{"compound": "CH2CHC(CCH)CHC* → CHCHC(CCH)CHC* + H* on Ru(10-15)", "method": "r2SCAN+rVV10//rev-vdW-DF2", "remark": "not checked against measurements", "energy of reaction with all species adsorbed separately [eV]": -0.07}
{"compound": "cubic Rh", "space_group": "Fm-3m, no. 225", "system": "self-supporting film (orientation (111), thickness 2.2 nm), number of atomic layers N = 10", "method": "r2SCAN", "remark": "magnetic here, unlike the bulk, perhaps spuriously; functionals differ widely on its moments", "largest local magnetic moment on any atom [Bohr magnetons]": 0.27, "minimum local magnetic moment (negative if antiparallel to the largest) [Bohr magnetons]": -0.27, "sum of local magnetic moments per 10-atom cell [Bohr magnetons]": 0.00}
{"compound": "clean amorphous Al2O3 surface", "system": "Cl atom (in Cl3Ti; bonded to Ti; Cl-Ti 2.17 Å) of reacted TiCl4 (split into Cl3Ti (on Al and O) and Cl (on Al)), at a coverage of 0.90/nm²", "method": "r2SCAN ΔSCF on r2SCAN+rVV10 geometries", "remark": "its lab check passed, but had no case like this; one small patch, and a learned potential made the glass; other products may be lower", "BE(Cl 2p3/2) relative to E_vac of the surface prior to adsorption (single-line experimental calibration) [eV]": 205.29}
{"compound": "amorphous InGaZnO_x (In/Ga/Zn molar ratio 1/3/6)", "system": "O atom (bonded to 4 Zn; 3.06 Å from the defect) at an O vacancy (charge 0; the missing O was bonded to 1 Ga and 3 Zn; nearest metals Zn at 1.5 Å, Zn at 1.6 Å, Zn at 1.9 Å, Ga at 2.6 Å and Zn at 3.1 Å)", "method": "r2SCAN", "remark": "such values missed their lab check; a learned potential made the glass; includes a lasting rearrangement of the glass", "¹⁷O quadrupole coupling constant (C_Q) [MHz]": -2.38, "asymmetry ηQ of the quadrupole coupling tensor": 0.27}
{"compound": "reaction Cu(P(CH3)3)(Cp)* → Cu(P(CH3)3)* + (Cp)* on Al-terminated θ-CuAl2(001)", "method": "rev-vdW-DF2", "remark": "this method missed its lab check; the saddle has no imaginary mode on a rigid slab", "barrier height from the adsorbed reactant to the transition state [eV]": 0.04, "apparent activation energy relative to the gas-phase reactant [eV]": -1.73}
{"compound": "Al(CH3)3 adsorbed on the Mo (111) facet", "method": "detailed balance with unit sticking on r2SCAN+rVV10//rev-vdW-DF2", "remark": "the same calculation in rev-vdW-DF2 missed its lab check on binding energies; some starts fell apart, so it may be short-lived", "log10 k_des (s⁻¹) at 200 °C": -18.8, "log10 k_des (s⁻¹) at 300 °C": -12.2, "log10 k_des (s⁻¹) at 400 °C": -7.6}
{"compound": "dissociative electron attachment to gas-phase AuCl(PH3) yielding Au(PH3)⁻ + Cl", "method": "B2GP-PLYP-D3(BJ)//ωB97X-D3(BJ)", "remark": "not checked against measurements", "thermochemical onset at 0 K [eV]": 2.96}
{"compound": "BaPtAs2", "space_group": "Cmcm", "system": "r2SCAN structure, axes c < a < b", "method": "r2SCAN+SOC", "Sharvin conductance per unit area through the (111) plane [×10¹⁵ S/m²]": 0.368}
{"compound": "bare RuAl (110) substrate", "system": "C atom (in C12H13Ru; bonded to H and 2 C, and to Ru of the surface; one of 2 alike) of reacted (benzene)(1,3-cyclohexadiene)ruthenium (split into C12H13Ru (on Al and Ru) and H (on Ru)), at a coverage of 1.00/nm²", "method": "RPBE ΔSCF on r2SCAN+rVV10 geometries", "remark": "its lab check passed, but had no case like this; other products may be lower", "C 1s core-level binding energy (CLBE, Fermi-level reference, aligned to one measured peak) [eV]": 284.24}
{"compound": "zinc-blende BN", "system": "Zn substitutional on B, q = -1, no scattering by free electrons or holes", "method": "HSE06 (partly with r2SCAN force constants) + T-matrix and Boltzmann transport", "remark": "the same calculation in r2SCAN missed its lab check on dopants that give free carriers; the defect's scattering is probably a little low", "n_defect for a 10% reduction in κL at 300 K [per cm³]": 3.1e+18, "n_defect for a 50% reduction in κL at 300 K [per cm³]": 6.1e+19}
{"compound": "amorphous InGaZnO_x (In/Ga/Zn molar ratio 1/3/2)", "system": "Ga atom (bonded to 4 O; 2.76 Å from the defect) at an O vacancy holding two H (charge +2; as one H on metal and a hydroxyl; the missing O was bonded to 1 Ga and 3 Zn; nearest metals Ga at 1.7 Å, Zn at 2.1 Å, Zn at 2.2 Å, Zn at 2.7 Å and Ga at 3.0 Å)", "method": "LAK on r2SCAN geometries", "remark": "such values missed their lab check; a learned potential made the glass; includes a lasting rearrangement of the glass", "quadrupole interaction constant C_Q of the ⁷¹Ga nucleus [MHz]": -11.9}
{"compound": "CH3F/cubic TaN(100) adsorption system (bare surface, distorted)", "system": "coverage 0.65 per nm², reacted: split into CH3 (on Ta) and F (on Ta), 1 C-F bond opened", "method": "vdW-DF2", "remark": "the same calculation in r2SCAN+rVV10 missed its lab check; the thin slab distorts; the surface is metastable, as it has a lower form; other products may be lower", "adsorption energy of the reacted state relative to the gas-phase molecule (negative if exothermic) [eV]": -3.49}
{"compound": "gaseous Sb(OMe)3⁺", "system": "doublet, cation of: trimethoxoantimony", "method": "ωB97X-D3(BJ)", "zero-point vibrational energy (ZPVE) [eV]": 3.352}
{"compound": "Si3Ge (P-4m2) with Ga on 1.04% of the Si sites (3.8×10²⁰ cm⁻³)", "system": "ordered alloy, periodic array of neutral dopants, site beside 2 Si and 2 Ge, at the undoped r2SCAN lattice, site symmetry mm2", "method": "r2SCAN", "remark": "the same calculation in HSE06 missed its lab check; another form is close in energy, and other methods may prefer it", "SOC-induced change in optical effective mass (undoped host, rigid bands, same hole concentration) [%]": 8}
{"compound": "cubic O3 Sr1 Ti1", "space_group": "Pm-3m, no. 221", "system": "cubic perovskite structure, in tension along [111], other stresses relaxed", "method": "r2SCAN", "remark": "in r2SCAN the structure is unstable, or nearly so, even before it's strained; run without spin, though a magnetic state lies lower at the highest stress", "smallest strontium–oxygen separation at maximum stress between atoms that were neighbours at zero strain [angstrom]": 2.62, "length of the longest original Sr–O bond at the stress maximum [angstrom]": 3.60, "smallest titanium–oxygen separation at maximum stress between atoms that were neighbours at zero strain [angstrom]": 2.23, "length of the longest original Ti–O bond at the stress maximum [angstrom]": 2.23}
{"compound": "splitting of a free MoO2Cl(NH2) molecule into neutral MoO2(NH2) and Cl fragments", "method": "ωB97M-V//ωB97X-D3(BJ)", "remark": "not checked against measurements", "BDE at 0 K [eV]": 4.20}
{"compound": "SiH4 adsorbed on the α-quartz SiO2 (0001) surface (9.7 geminal silanols nm⁻²)", "system": "undissociated, 0.70 molecules/nm²", "method": "ωB97M-V//r2SCAN+rVV10", "remark": "the same calculation in r2SCAN+rVV10 missed its lab check", "Ead (negative values indicate attraction to the surface) [eV]": -0.22}
{"compound": "amorphous InGaZnO_x (In/Ga/Zn molar ratio 3/1/2)", "system": "In atom (bonded to 5 O at 2.08 to 2.25 Å), quenched, defect-free, sample ID 1", "method": "LAK on r2SCAN geometries", "remark": "such values missed their lab check, which had only other elements; a learned potential made the glass", "indium-115 quadrupolar coupling C_Q [MHz]": -133}
{"compound": "amorphous indium-zinc oxide (1:1 In:Zn)", "system": "H atom (neighbours In at 1.84 Å (which has 5 O), Zn at 1.93 Å (4 O); nearest O at 2.42 and 2.53 Å) at interstitial H (charge -1; as H on metal; nearest metals In at 1.8 Å, Zn at 1.9 Å, In at 2.5 Å, In at 2.8 Å and Zn at 2.8 Å)", "method": "LAK on r2SCAN geometries", "remark": "such values missed their lab check, which had only other elements; a learned potential made the glass; usually not the lowest form at this charge", "²H quadrupole coupling constant C_Q [MHz]": 0.055, "asymmetry ηQ of the quadrupole coupling tensor": 0.12}
{"compound": "wurtzite AlN with Zn on 8.33% of the cation sites and Hf on 8.33% of the cation sites", "system": "stress-free, one quasi-random Al40Zn4Hf4N48 cell, uniform polarization reversal through the layered hexagonal structure", "method": "r2SCAN+rVV10", "mean distance moved by the anions relative to the cations [angstrom]": 1.142, "effective anion charge averaged over the switching path [e]": -2.97}
{"compound": "the 180° domain wall on (21-30) in wurtzite InN", "system": "an IDB* with a kink every 2½ cells, whose step moves those kinks", "method": "HSE06 on r2SCAN+rVV10 geometries", "remark": "not checked against measurements; small changes of the gap are unreliable", "calculated bandgap energy (of a single domain, on the supercell's k-mesh) [eV]": 0.7, "calculated bandgap energy (with the walls, on the supercell's k-mesh) [eV]": 0.8, "valence-band edge shift with respect to the single domain [eV]": 0.00, "change in conduction band minimum from the single-domain value [eV]": 0.03}
{"compound": "amorphous HfO2 with 6.7×10¹⁴ OH/cm²", "system": "reaction O-H* + Hf(MeCp)2Me(OMe) → O-Hf(MeCp)2Me* + MeOH (Hf(MeCp)2Me(OMe) = methoxo(methyl)bis(methylcyclopentadienyl)hafnium) at a full inhibitor layer of acetylacetone (enol) (bound by Hacac + OH* → C5H7O2* + H2O; 3.3 per nm²), less one molecule per cell,, supercell area of 1.19 nm²", "method": "HSE06-D3(BJ)//r2SCAN+rVV10", "remark": "not checked against measurements; a surface atom is drawn up, over an unknown barrier; one patch of a glass that a learned potential made", "reaction energy to the fully separated products, referenced to the separated reactants [eV]": 0.49}
{"compound": "gaseous C2HCl3", "system": "name: trichloroethylene", "method": "r2SCAN-D4//ωB97X-D3(BJ)", "remark": "this method's mean absolute error is over its lab check's limit", "IE_v [eV]": 9.24, "adiabatic electron affinity [eV]": 0.71}
{"compound": "antipolar Pbca-Hf0.5Zr0.5O2 with 12.5% of the host cations replaced by cerium", "system": "cell and ions relaxed to zero stress, single Hf14Zr14Ce4O64 SQS cell", "method": "HSE06 on r2SCAN+rVV10 geometries", "remark": "not checked against measurements", "ΔE relative to the polar Pca2_1 phase [meV per formula unit]": -0.9}
{"compound": "t-phase (P42/nmc) ZrO2 with Y and Ga dopants on 6.25% and 6.25% of the cation sites and compensating vacancies on 3.12% of the O sublattice", "system": "cell and ions relaxed to zero stress, single Zr28Y2Ga2O62 SQS cell", "method": "LDA", "remark": "the same calculation in r2SCAN+rVV10 missed its lab check", "mean static dielectric constant at fixed strain": 30.2, "lowest principal static κ at fixed strain": 26.5, "middle principal static relative permittivity at fixed strain": 28.4, "largest principal static dielectric constant at fixed strain": 35.5}
{"compound": "orthorhombic F2 O2 W1", "space_group": "Cmcm, no. 63", "method": "rev-vdW-DF2", "remark": "not checked against measurements; has imaginary modes", "formation enthalpy at 298 K in the harmonic approximation, referenced to solid W, O2 gas at 1 bar and F2 gas at 1 bar [eV/atom]": -2.518}
{"compound": "Si", "space_group": "Fd-3m", "system": "under a constant hydrostatic pressure of 8 GPa, in tension along [100], other stresses relaxed, stress and strain counted from the hydrostatic state", "method": "PBEsol", "true tensile stress at 15% strain [GPa]": 21.5, "true tensile stress at 17.5% strain [GPa]": 24.8, "true tensile stress at 20% strain [GPa]": 26.9}
{"compound": "cleavage of the Ga–N bond by HBr in water for the GaCl2(H2O)-NH2 cluster model of GaN", "system": "route starting with metal binding of the new group, in 1 M pre-associated etchant with 3 extra explicit solvent waters", "method": "ωB97M-V/SMD//B3LYP-D4", "remark": "this method missed its lab check; includes the metal's uptake of water; the metal may hold too few waters", "ΔE_elec of the reactant complex vs. separated reactants [kJ/mol]": -60.4, "relative electronic energy of TS1 (Ga–Br bond forming, separated reactants = 0) [kJ/mol]": -41.7, "electronic energy of the intermediate (bond intact, new non-water ligand on the metal) relative to separated reactants [kJ/mol]": -62.2, "electronic energy of the second transition state (Ga–N bond breaking with hydrogen transfer) with respect to the isolated reactants [kJ/mol]": -7.2, "electronic energy ΔE of the product complex referenced to the free reactants [kJ/mol]": -77.6}
{"compound": "free pair of neutral chromium and bromine atoms", "system": "unrestricted formalism, lowest electronic state obtained", "method": "scalar-relativistic LDA", "remark": "unlike r2SCAN's", "twice the total spin projection (2S_z) at 1 Å": 1, "twice the total spin projection (2S_z) at 1.2 Å": 3, "twice the total spin projection (2S_z) at 1.3 Å": 3, "twice the total spin projection (2S_z) at 1.4 Å": 3}
{"compound": "polar orthorhombic (Pca21) ZrO2 with Ge on 6.25% of the cation sites", "system": "clamped to the polar phase's (001) plane at +2% biaxial strain, in its own lowest orientation, one quasi-random Zr30Ge2O64 cell", "method": "LDA", "remark": "not checked against measurements", "energy referenced to the polar Pca21 film [meV per formula unit]": -9.5}
{"compound": "tetragonal Hf1 O4 Si1", "space_group": "I4_1/amd, no. 141", "system": "P replacing Si (P_{Si}), charge -2, spin 1/2, about C1 symmetry, nucleus: O with 2 Hf at 1.93 to 2.01 Å, 2.62 Å from the atom with the most spin", "method": "r2SCAN on HSE06 geometries", "remark": "this charge is never the stable one; in a test radical the isotropic part was over 25% off the all-electron value", "a_iso(¹⁷O) [MHz]": -33.2, "b(¹⁷O) in A∥ = a + 2b [MHz]": -3.07}
{"compound": "gaseous SiMe2(SMe)", "system": "name: (methanethiolato)dimethylsilicon", "method": "ωB97M-V//ωB97X-D3(BJ)", "change in cation energy upon geometry optimization from the neutral structure [eV]": -1.09, "ΔE_relax (anion, neutral geometry → anion geometry) [eV]": -0.68}